{"formula": "CrFe3O6", "sg": "R-3, No. 148", "xc": "r2SCAN+U", "largest atomic moment [μB]": 3.91, "magnetisation [T]": 0.23, "lead of parallel spins over the best other order [meV per magnetic atom]": -200}
{"formula": "GeSe3Ti", "sg": "P-1, No. 2", "xc": "r2SCAN+rVV10", "largest atomic moment [μB]": 0.65, "magnetisation [T]": 0.00, "lead of parallel spins over the best other order [meV per magnetic atom]": -43.7}
{"formula": "F5MnRu", "sg": "C2/c, No. 15", "xc": "r2SCAN meta-GGA", "largest atomic moment [μB]": 4.11, "magnetisation [T]": 0.00, "lead of parallel spins over the best other order [meV per magnetic atom]": -11}
{"formula": "N12Pa5U2", "sg": "P-1, No. 2", "xc": "DFT (PBE)", "largest atomic moment [μB]": 0.33, "magnetisation [T]": 0.04, "size of the spin polarisation at Fermi level [%]": 99, "lead of parallel spins over the best other order [meV per magnetic atom]": 2}